## Hf6Ga2N (space group No. 225)
r²SCAN results
compression modulus: 142 GPa